First-principles data

Task: estimate the PBEsol (partly with r2SCAN force constants) + T-matrix result for Mo_Si in diamond cubic Si (Fd-3m) (neutral, 2 unpaired electrons) (remark: not checked against measurements; leaves out scattering by the defect's spin or reorientation; from a small supercell, whose images affect the defect strongly).
Answer: lowest phonon scattering resonance frequency (sharp or broad) from phase-shift analysis 2.1 THz

Task: estimate the r2SCAN + T-matrix result for P_N in β-Si3N4 (6h N site, charge -2, P relaxed off the site) (remark: not checked against measurements; the defect's scattering is probably a little low; a charged defect's resonance can depend on the cell's size; this method makes the pure crystal's conductivity far too high).
Answer: lowest phonon scattering resonance frequency (sharp or broad) from phase-shift analysis 4.5 THz

Task: estimate the PBEsol (partly with r2SCAN force constants) + T-matrix result for Hf on C's site in C (Fd-3m) (neutral) (remark: not checked against measurements; from a small supercell, whose images affect the defect strongly).
Answer: lowest phonon scattering resonance frequency (sharp or broad) from phase-shift analysis 3.8 THz

Task: estimate the r2SCAN + T-matrix result for F_i in cubic BAs (charge +1) (remark: not checked against measurements; rough, as an atom is too loosely held to be harmonic; its structure depends on the supercell's size).
Answer: lowest phonon scattering resonance frequency (sharp or broad) from phase-shift analysis 0.57 THz

Task: estimate the HSE06 (partly with r2SCAN force constants) + T-matrix result for Ni_C in 4H-SiC (4H polytype, quasi-cubic (k) C site, charge +2, Ni relaxed off the site, like an interstitial beside a vacancy) (remark: not checked against measurements; the defect's scattering is probably a little low; a charged defect's resonance can depend on the cell's size; from a small supercell, whose images affect the defect strongly).
Answer: lowest phonon scattering resonance frequency (sharp or broad) from phase-shift analysis 3.5 THz

Q: What does HSE06 (partly with r2SCAN force constants) + T-matrix give for Cr_Ga in ZB GaAs (charge -1, 4 unpaired electrons) (remark: not checked against measurements; the defect's scattering is probably a little low; a charged defect's resonance can depend on the cell's size; leaves out scattering by the defect's spin or reorientation; rough, as its electronic state depends on the k-points)?
A: The lowest phonon scattering resonance frequency (sharp or broad) from phase-shift analysis is 1.2 THz.

Q: What does PBEsol (partly with r2SCAN force constants) + T-matrix give for Zn_Al in wurtzite AlN (charge -1) (remark: not checked against measurements; the defect's scattering is probably a little low; a charged defect's resonance can depend on the cell's size)?
A: The lowest phonon scattering resonance frequency (sharp or broad) from phase-shift analysis is 4.8 THz.

Task: estimate the r2SCAN + T-matrix result for As_i in alpha-Al2O3 (charge +3) (remark: not checked against measurements; the defect's scattering is probably a little low; a charged defect's resonance can depend on the cell's size).
Answer: lowest phonon scattering resonance frequency (sharp or broad) from phase-shift analysis 5.2 THz

Q: What does HSE06 (partly with r2SCAN force constants) + T-matrix give for La_Zn in ZnInGaO4 (R3m) (ordered model, charge +1) (remark: not checked against measurements; the defect's scattering is probably a little low; a charged defect's resonance can depend on the cell's size; the real, disordered material conducts heat much less well)?
A: The lowest phonon scattering resonance frequency (sharp or broad) from phase-shift analysis is 1.9 THz.

Task: estimate the r2SCAN + T-matrix result for V_Sb in cubic AlSb (charge +1) (remark: not checked against measurements; the defect's scattering is probably a little low; a charged defect's resonance can depend on the cell's size; a lower structure may have been missed; this charge state may not be the stable one).
Answer: lowest phonon scattering resonance frequency (sharp or broad) from phase-shift analysis 3.1 THz

Task: estimate the PBEsol (partly with r2SCAN force constants) + T-matrix result for a vacancy on P's site in zinc-blende AlP (F-43m) (charge +3) (remark: not checked against measurements; the defect's scattering is probably a little low; a charged defect's resonance can depend on the cell's size; a lower structure may have been missed; this charge state may not be the stable one).
Answer: lowest phonon scattering resonance frequency (sharp or broad) from phase-shift analysis 3.7 THz